Calculated properties

optB86b-vdW run on AuHO in Aem2 (remark: doubtful: the gap is so narrow that the bands may be inverted) finished: electron effective mass = 0.71 m_e